Within HSE06//r²SCAN+rVV10, the removal of one surface atom as SiHF(g) on Si(110) with a full top-site H termination (one H per top Si atom) after adsorbing 0.8 HF per nm² (A = 1.25 nm² per surface cell) (remark: not checked against measurements; a rebuilt layer, which a real surface needn't reach; an upper bound) is found to have an E_rem, lowest value among the sites found, any ligands sourced from the surface of 4.28 eV.